1. SnSSe, nanosheet: HSE06 (remark: doubtful) EA 5.30 eV
2. VReS4, nanosheet, +1% biaxial strain in its plane: r²SCAN EA 4.75 eV
3. CdCl2 (cadmium(II) chloride), nanosheet: rSCAN EA 3.78 eV
4. BiSbTe3, nanosheet, +1.6% biaxial strain in its plane: PBEsol+D3(BJ) EA 4.38 eV
5. VS2 (vanadium(IV) sulfide), nanosheet: HSEsol EA 5.48 eV
6. PtSe2 (platinum(IV) selenide), nanosheet: PBE EA 4.30 eV
7. InSbSeTe2, nanosheet: r²SCAN (remark: doubtful) EA 4.26 eV
8. ordered ZrSe1.5S0.5, nanosheet: PBE EA 5.20 eV